Relaxed structures from a DFT study of a Si vacancy near the interface of SiO2 on 4H-SiC(1-100)

They can include metastable forms and reference structures, such as a clean host or a free molecule. Learned potentials proposed many of the starting structures, and made any amorphous part.

A periodic cell (C160H8O138Si223, charge -1, net moment 3 μB), relaxed in HSE06:
529
Lattice="12.3112 10.0772 0 -12.3112 10.0772 0 -0.1149 0.7693 25.09" pbc="T T T"
Si -4.683 5.165 0.201
Si 4.528 5.273 0.186
C -4.541 7.068 0.209
C 7.772 7.074 0.206
C -7.697 7.191 0.166
C 1.492 7.191 0.25
C 4.612 7.193 0.166
H -9.268 10.017 0.194
H 3.044 10.036 0.188
Si -4.683 15.246 0.199
Si 4.532 15.357 0.186
Si 1.481 5.301 0.323
Si 1.483 15.368 0.33
C 1.494 17.255 0.253
Si -1.561 5.145 0.37
C -1.566 7.037 0.379
Si -1.559 15.22 0.371
C -1.563 17.112 0.38
Si 3.015 2.784 1.113
C -3.157 4.538 1.143
Si -9.25 7.756 1.145
Si -6.138 7.772 1.066
Si 3.061 7.763 1.142
Si 6.173 7.769 1.066
Si -6.205 12.773 1.148
Si 3.033 12.86 1.135
C -3.154 14.617 1.141
C -6.228 14.658 1.055
C 6.078 14.651 1.062
Si -0.017 2.646 1.172
Si -3.124 2.694 1.242
C -0.009 4.535 1.182
C 3.03 4.679 1.182
Si -3.093 7.757 1.212
Si -0.027 7.761 1.196
Si 9.22 7.755 1.212
C -9.268 9.613 1.215
C -6.133 9.649 1.175
C -0.07 9.639 1.212
C 3.05 9.633 1.209
C -3.111 9.651 1.2
C 6.172 9.655 1.175
C 9.195 9.651 1.198
Si -0.011 12.724 1.176
Si -3.122 12.77 1.243
Si 6.1 12.766 1.153
C -0.005 14.61 1.189
C 3.04 14.753 1.195
Si -0.026 17.835 1.197
C -0.074 19.712 1.21
C -7.772 12.116 1.813
C 1.523 2.084 2.032
Si -7.719 10.287 2.036
Si 4.598 10.275 2.037
C 1.536 12.163 2.042
C 4.555 12.176 2.014
C -1.57 2.079 2.083
Si -10.804 10.27 2.054
Si -4.644 10.267 2.106
Si -1.582 10.263 2.112
Si 1.507 10.27 2.055
Si 7.668 10.265 2.105
Si 10.727 10.262 2.111
C -4.669 12.162 2.078
C -1.56 12.157 2.085
C 7.635 12.161 2.08
Si -6.197 5.216 2.883
Si -3.127 5.21 2.926
Si 6.111 5.201 2.882
C -6.157 7.112 2.862
C 3.049 7.142 2.92
C 6.166 7.12 2.855
Si -3.127 15.287 2.926
C 3.061 17.209 2.93
Si -0.023 5.199 2.956
Si 3.053 5.234 2.951
C -3.099 7.103 2.958
C -0.024 7.101 2.951
Si -0.023 15.276 2.959
Si 3.051 15.326 2.959
C -3.095 17.184 2.959
C -0.02 17.174 2.953
Si -1.569 2.703 3.842
Si 1.531 2.711 3.808
C -4.665 4.591 3.809
C -1.582 4.59 3.821
C 1.512 4.598 3.843
C 4.593 4.748 3.807
Si -4.642 7.733 3.817
Si -1.56 7.731 3.843
Si 1.518 7.744 3.827
Si 4.609 7.731 3.788
Si 7.668 7.733 3.816
Si -7.701 7.755 3.79
C -10.807 9.624 3.826
C -7.709 9.644 3.812
C 1.504 9.634 3.832
C 4.6 9.633 3.813
Si -4.66 12.789 3.83
Si -1.56 12.78 3.844
Si 1.52 12.781 3.824
Si 4.575 12.783 3.805
Si 7.653 12.781 3.837
C -4.658 14.673 3.806
C -1.576 14.668 3.824
C 1.518 14.671 3.85
C 4.591 14.673 3.812
Si -1.557 17.808 3.844
Si 1.519 17.823 3.83
C -4.636 9.611 3.854
C -1.57 9.619 3.865
C 7.674 9.623 3.858
C 10.742 9.619 3.864
Si -0.02 0.188 4.723
C -0.035 2.084 4.708
Si -9.254 10.268 4.701
Si -6.183 10.266 4.714
Si -3.108 10.262 4.737
Si -0.027 10.261 4.727
Si 3.054 10.256 4.703
Si 6.127 10.259 4.712
Si 9.209 10.258 4.739
C -3.092 12.158 4.719
C -0.019 12.158 4.716
C 3.05 12.154 4.705
C 6.114 12.154 4.696
C 9.199 12.155 4.722
C -9.398 12.099 4.781
C -6.045 12.096 4.789
Si -4.65 5.224 5.589
Si -1.57 5.223 5.598
Si 1.514 5.221 5.614
Si 4.592 5.211 5.579
C -7.71 7.119 5.577
C -4.641 7.114 5.595
C -1.563 7.114 5.615
C 1.515 7.119 5.612
C 4.601 7.128 5.587
C 7.67 7.117 5.594
Si -4.655 15.299 5.586
Si -1.574 15.301 5.6
Si 1.508 15.302 5.621
Si 4.591 15.303 5.586
C -1.561 17.192 5.616
C 1.515 17.194 5.614
Si -0.026 2.704 6.479
C -3.104 4.593 6.483
C -0.039 4.595 6.498
C 3.055 4.598 6.501
Si -6.177 7.742 6.477
Si -3.103 7.744 6.49
Si -0.027 7.74 6.502
Si 3.063 7.739 6.484
Si 6.133 7.743 6.475
C -9.259 9.62 6.485
C -6.18 9.62 6.489
C -3.098 9.632 6.507
C -0.029 9.629 6.502
C 3.047 9.63 6.483
C 6.135 9.632 6.485
C 9.217 9.63 6.508
Si -9.256 12.786 6.467
Si -6.193 12.786 6.465
Si -3.105 12.78 6.491
Si -0.034 12.783 6.485
Si 3.044 12.78 6.472
Si 6.126 12.778 6.46
Si 9.213 12.781 6.492
C -6.189 14.671 6.473
C -3.106 14.671 6.484
C -0.041 14.672 6.501
C 3.055 14.67 6.498
C 6.122 14.666 6.467
Si -3.103 17.819 6.49
Si -0.027 17.821 6.503
Si 3.063 17.817 6.485
C -0.025 19.708 6.499
C -7.721 12.152 7.335
C 4.59 12.153 7.327
C -1.558 2.088 7.395
C 1.497 2.081 7.37
Si -10.796 10.265 7.371
Si -7.72 10.258 7.351
Si -4.643 10.267 7.369
Si -1.561 10.266 7.394
Si 1.507 10.261 7.374
Si 4.591 10.257 7.353
Si 7.674 10.263 7.369
Si 10.757 10.266 7.393
C -4.641 12.159 7.372
C -1.559 12.165 7.398
C 1.498 12.156 7.358
C 7.666 12.156 7.353
C -6.166 7.111 8.247
C 6.146 7.117 8.248
Si -6.188 15.301 8.232
Si 6.123 15.3 8.232
Si -3.101 5.228 8.259
Si -0.047 5.224 8.277
Si 3.055 5.221 8.279
C -3.1 7.12 8.268
C -0.037 7.117 8.289
C 3.062 7.117 8.274
Si -3.103 15.304 8.26
Si -0.05 15.302 8.28
Si 3.055 15.298 8.281
C -3.099 17.198 8.269
C -0.037 17.195 8.289
C 3.063 17.19 8.273
Si 1.486 2.697 9.127
C -4.653 4.593 9.094
C 1.489 4.588 9.15
Si -7.688 7.731 9.14
Si -4.636 7.748 9.148
Si 4.623 7.73 9.14
Si 7.676 7.747 9.148
C -7.714 9.614 9.122
C -4.629 9.632 9.144
C 4.597 9.615 9.12
C 7.683 9.633 9.142
Si -7.718 12.78 9.078
Si -4.644 12.785 9.126
Si 1.487 12.773 9.123
Si 4.594 12.78 9.075
Si 7.666 12.784 9.116
C -4.654 14.673 9.098
C 1.489 14.663 9.148
Si -1.557 2.712 9.18
C -1.583 4.604 9.208
C 4.609 4.594 9.168
Si -1.58 7.748 9.18
Si 1.514 7.741 9.15
C -10.808 9.628 9.154
C -1.554 9.637 9.175
C 1.501 9.629 9.155
C 10.759 9.637 9.174
Si -1.559 12.789 9.183
C -1.584 14.682 9.211
C 4.609 14.668 9.166
Si -1.58 17.825 9.181
Si 1.515 17.82 9.15
C -9.259 12.122 9.911
C 3.053 12.122 9.906
Si -9.25 10.226 10.003
Si 3.061 10.225 10.002
Si -6.182 10.264 9.987
Si -3.094 10.275 10.042
Si 6.13 10.263 9.985
Si 9.219 10.274 10.039
C -6.201 12.147 9.958
C 6.111 12.146 9.951
C -3.111 12.157 10.024
C 9.197 12.157 10.015
C -0.016 2.097 10.109
Si -0.023 10.269 10.081
C -0.013 12.174 10.105
Si -0.02 20.347 10.08
Si -4.662 5.234 10.836
Si -4.662 15.312 10.839
Si 1.481 5.234 10.911
C -7.644 7.112 10.928
C -4.63 7.133 10.933
C 1.517 7.125 10.93
C 4.666 7.113 10.928
C 7.681 7.134 10.934
Si 1.481 15.311 10.911
C 1.518 17.202 10.929
Si 4.648 5.219 10.973
Si -1.595 5.256 11.011
C -1.601 7.15 10.989
Si -1.596 15.334 11.014
Si 4.649 15.297 10.973
C -1.601 17.228 10.99
Si -9.277 12.776 11.602
Si 3.035 12.775 11.599
C 3.032 4.587 11.736
Si -6.243 12.753 11.704
Si 6.069 12.753 11.7
C 3.033 14.663 11.734
C -3.192 4.564 11.776
Si 3.11 7.694 11.767
Si -6.135 7.806 11.825
Si -0.031 7.761 11.803
Si 6.176 7.806 11.824
C -9.236 9.567 11.789
C 3.075 9.568 11.787
C -6.172 9.679 11.756
C -3.089 9.697 11.833
C 6.139 9.68 11.752
C 9.223 9.697 11.83
Si -3.1 12.764 11.79
Si 9.21 12.763 11.783
C -6.104 14.626 11.849
C -3.192 14.643 11.782
C 6.208 14.625 11.846
Si -0.031 17.838 11.804
Si 3.111 17.773 11.767
Si -0.014 2.751 11.918
C -0.048 4.648 11.921
Si -3.138 7.82 11.867
C -0.018 9.625 11.88
Si -0.013 12.828 11.917
C -0.047 14.724 11.923
Si -3.138 17.898 11.867
C -0.018 19.702 11.88
C 1.614 2.052 12.648
Si -7.719 10.281 12.641
Si 4.593 10.28 12.638
C 1.616 12.128 12.644
C -7.797 12.17 12.583
C -4.707 12.201 12.63
C 4.516 12.17 12.578
C 7.604 12.2 12.624
C -1.577 2.088 12.708
Si -10.74 10.223 12.681
Si 1.571 10.222 12.68
Si -4.662 10.335 12.661
Si 7.649 10.335 12.657
C -1.574 12.165 12.71
Si -1.549 10.293 12.785
Si 10.762 10.293 12.783
O -3.617 4.942 13.13
O -3.618 15.021 13.135
O 3.277 6.923 13.221
O 3.28 16.999 13.22
O -0.079 7.101 13.304
O -0.077 17.177 13.305
Si 2.982 5.334 13.436
Si 2.985 15.411 13.435
O -5.924 7.508 13.456
O 6.385 7.51 13.454
O -3.34 7.569 13.499
Si -5.159 14.523 13.507
Si 7.154 14.522 13.505
O -3.341 17.649 13.499
Si 0.076 5.506 13.604
Si 0.08 15.582 13.607
H -1.648 2.476 13.732
H -1.638 12.553 13.735
O 2.12 2.525 13.93
O 2.123 12.603 13.925
O -4.996 12.913 13.869
O 7.315 12.912 13.863
H -7.68 9.831 14.047
H 4.633 9.832 14.045
Si -8.552 12.858 14.112
Si 3.762 12.857 14.109
O 1.557 5.248 14.181
O -10.581 9.722 14.215
O -4.7 9.731 14.177
O 1.733 9.721 14.214
O 7.61 9.733 14.174
O 1.562 15.324 14.181
O 3.992 4.405 14.314
Si -4.653 8.105 14.325
Si 7.657 8.107 14.323
O 3.997 14.481 14.311
O -1.488 9.836 14.362
O 10.82 9.836 14.36
O -5.675 5.117 14.844
O -0.927 5.091 14.799
O -5.686 15.196 14.841
O -0.917 15.17 14.809
O -8.117 12.169 15.48
O 4.192 12.169 15.479
O 2.796 7.751 15.744
Si 1.767 9.01 15.659
O 2.791 17.827 15.742
Si 1.764 19.087 15.659
O -4.65 7.836 15.92
O 7.657 7.838 15.918
Si -1.121 9.425 15.888
Si -1.125 19.501 15.886
O 0.242 8.54 15.958
O 0.238 18.617 15.958
Si -0.976 4.687 16.362
O -7.235 6.418 16.445
Si -0.965 14.766 16.372
Si -6.203 15.244 16.366
Si 6.107 15.246 16.364
O -1.293 3.103 16.451
O 5.082 6.42 16.455
O -1.284 13.183 16.46
O -2.349 8.691 16.607
O -2.351 18.764 16.604
O -10.021 10.105 16.744
O 2.294 10.106 16.743
Si -8.321 7.535 16.824
Si 3.994 7.537 16.829
O -0.793 10.708 16.793
O 11.512 10.707 16.792
Si -8.113 12.924 16.911
Si 4.202 12.923 16.909
O 5.488 13.872 16.948
O -6.828 13.875 16.955
O 2.953 3.857 17.099
O 0.449 4.933 17.127
O -2.185 5.451 17.091
O -7.681 9.032 17.079
O 4.633 9.034 17.083
O 2.96 13.937 17.105
O 0.458 15.01 17.143
O -2.173 15.533 17.1
O -4.888 5.281 17.242
Si -3.801 8.363 17.234
Si 8.508 8.361 17.232
O -4.876 15.347 17.229
Si -0.618 2.044 17.468
Si -0.608 12.12 17.473
O 0.93 2.433 17.712
Si -8.712 10.155 17.708
Si 3.601 10.157 17.71
O 0.94 12.507 17.715
Si 1.528 3.934 17.834
Si 1.538 14.007 17.845
O -8.123 11.652 17.919
O 4.193 11.653 17.919
Si -3.518 5.538 18.003
O -4.529 9.644 17.967
O 7.784 9.644 17.966
Si -3.514 15.613 18
O 3.267 7.12 18.218
O 3.266 17.193 18.214
O -3.636 7.147 18.328
O -3.642 17.221 18.325
O -1.281 2.151 18.927
O -1.269 12.225 18.933
O -3.446 4.372 19.143
O -3.444 14.448 19.141
O -9.108 9.606 19.18
O 3.203 9.61 19.181
O 1.797 4.351 19.366
O 1.812 14.411 19.381
Si -4.302 10.214 19.505
Si 8.013 10.211 19.505
Si -8.969 8.029 19.552
Si 3.34 8.034 19.556
O -2.732 9.807 19.644
O 9.582 9.799 19.642
O -4.434 11.875 19.783
O 7.88 11.872 19.782
O -7.493 7.781 20.146
O 4.813 7.787 20.156
Si -3.767 13.34 20.313
Si 8.543 13.339 20.313
O -0.614 8.194 20.35
O -0.606 18.265 20.363
Si -1.039 2.185 20.528
O 2.08 7.641 20.457
O -5.309 9.325 20.47
O 7.003 9.326 20.469
Si -1.037 12.259 20.535
O 2.087 17.712 20.458
Si -1.645 9.395 20.762
Si -1.639 19.471 20.761
Si 1.195 4.37 20.866
Si 1.208 14.431 20.88
O 0.183 3.118 21.003
O 0.386 5.772 21.041
O 11.525 10.748 21.049
O 0.188 13.185 21.017
O -2.417 2.813 21.086
Si 0.612 7.377 21.069
Si -6.21 8.08 21.077
Si 6.104 8.082 21.078
O -0.791 10.745 21.059
O -2.416 12.892 21.085
O 0.405 15.837 21.052
Si 0.623 17.444 21.075
O -5.386 6.69 21.256
O 6.928 6.693 21.251
O -4.537 14.278 21.428
O 7.77 14.273 21.43
O 2.421 4.187 21.935
O -2.63 8.974 21.96
O 9.689 8.982 21.963
O 2.431 14.231 21.956
Si -4.519 5.656 22.172
Si -4.514 15.738 22.169
O -3.074 16.515 22.347
O -3.078 6.431 22.352
O -6.838 8.361 22.529
O 5.486 8.364 22.534
O 0.627 7.928 22.572
O 0.645 17.982 22.582
Si -2.937 7.889 23.084
O -9.373 8.993 23.146
O 2.939 8.978 23.134
Si -2.93 17.97 23.083
Si 2.72 4.536 23.491
Si 2.741 14.589 23.507
Si -7.834 8.947 23.636
Si 4.475 8.936 23.634
O -4.995 5.47 23.722
Si 1.41 8.802 23.663
O -11.557 10.301 23.703
O 0.773 10.314 23.706
O -4.988 15.557 23.718
Si 1.41 18.876 23.668
O 4.083 5.425 23.761
O -7.327 10.503 23.759
O 4.968 10.499 23.758
O 4.09 15.498 23.766
O 1.446 5.466 23.899
O -4.311 8.227 23.922
O 8.011 8.239 23.923
O -1.809 10.943 23.916
O 10.487 10.941 23.914
O -4.646 10.959 23.881
O 7.646 10.977 23.882
O 1.457 15.498 23.921
H -1.633 5.501 24.047
H -1.62 15.578 24.049
O -1.665 8.112 24.064
O -1.656 18.185 24.063
O 2.79 3.285 24.544
Si -0.336 1.035 24.588
Si -0.324 11.116 24.589
Si -6.119 11.201 24.578
Si 6.173 11.196 24.577
Si -3.232 11.28 24.627
Si 9.067 11.282 24.626
O 2.86 13.342 24.577
O -6.278 12.814 24.741
O -0.113 2.652 24.782
O -0.088 12.733 24.786
O 5.961 12.804 24.764
O -3.214 12.9 24.832
O 9.077 12.902 24.832
